First-principles data

When Tl₄EuSr (space group P6̄m2, no. 187) (m/n superlattice, m = 1, n = 1) is calculated with LDA (remark: doubtful), the density of states within about 0.4 eV of the Fermi level is 0.800 states/eV per atom and the spin polarisation near the Fermi level is 59.69 %.
When RhCu₃N (space group Pm3̄m, no. 221) is calculated with PBE (remark: doubtful), the density of states within about 0.4 eV of the Fermi level is 0.653 states/eV per atom and the spin polarisation near the Fermi level is -20.44 %.
We ran HSE06@PBE on an isolated sheet of WSSe and found that its computed smallest direct gap is 2.354 eV.
We ran PBE on MnCdS₂ (space group P3m1, no. 156) and found that its volume is 24.0 Å³/atom.
We ran PBEsol on ordered PdSi₀.₅Ge₀.₅ (space group P2₁/c, no. 14) (m/n superlattice, m = 2, n = 2) and found that its density of states within about 0.4 eV of the Fermi level is 0.275 states/eV per atom.
We ran PET-OMat-S (machine-learned potential) on Zn₄S₂TeSe (space group P4̄m2, no. 115) (m/n superlattice, m = 1, n = 1) and found that its volume is 23.2 Å³/atom.
When Zr₄CN₃ (space group C2/m, no. 12) is calculated with PBE, the density of states within about 0.4 eV of the Fermi level is 0.295 states/eV per atom.
We ran vdW-DF on CsCl-type MgLi and found that its Poisson's ratio (Hill average) is 0.210, its longitudinal speed of sound in a polycrystal is 6.272 km/s, its transverse speed of sound in a polycrystal is 3.802 km/s and its elastic Debye temperature is 456.3 K.
When an isolated sheet of ordered In₀.₅Ga₀.₅Te (two monolayers stacked with a 180° twist, tellurium above indium) is calculated with HSEsol (remark: doubtful), the electron affinity is 4.05 eV.
We ran PBE on TiFeSn (space group F-43m) and found that its formation energy is -0.10 eV/atom.
We ran PET-OMat-S (machine-learned potential) on ZnMg₂As₂ (space group P4̄m2, no. 115) and found that its formation energy is -0.40 eV/atom.
When PbAl₂BaSi (space group P3m1, no. 156) is calculated with MACE-MPA-0 (machine-learned potential), the formation energy is -0.17 eV/atom.
We ran PBE+D3(BJ) on an isolated sheet of TiSeTe (2L, parallel, top-layer Se over bottom-layer Ti) and found that its density of states within about 0.2 eV of the Fermi level is 0.437 states/eV per atom and its binding energy of the two layers is 0.479 J/m².
We ran PBE+D3(BJ) on an isolated sheet of CdCl₂ (parallel bilayer, Cl-on-Cl stacking) and found that its computed band gap is 3.82 eV.
When TiHfGe₂Si₂ (space group P2, no. 3) (m/n superlattice, m = 2, n = 2) is calculated with PBE, the density is 7.346 g/cm³, the mean distance to the nearest neighbour is 2.617 Å, the lattice constant a is 6.192 Å, the lattice constant b is 5.043 Å, the lattice constant c is 6.196 Å and the β of the conventional cell is 91.57 °.
We ran PBEsol on InPd₂Ni₂Au₂Ge (space group P3m1, no. 156) (m/n superlattice, m = 1, n = 1) and found that its volume is 15.2 Å³/atom.